Q: What does SCAN give for RbIrS2 (space group P63/mmc)?
A: The average volume per atom is 20.8 Å3/atom.

Q: What does DFT-r2SCAN give for Sr₂VGeO₆ (space group Fm-3m)?
A: The average volume per atom is 11.3 Å3/atom.

Q: What does BEEF-vdW give for CaZn (space group Cmcm)?
A: The average volume per atom is 27.4 Å3/atom.

Task: estimate the DFT-PBEsol result for Ni12AlP3 (space group P4/mmm) (at 3 GPa).
Answer: average volume per atom 10.3 Å3/atom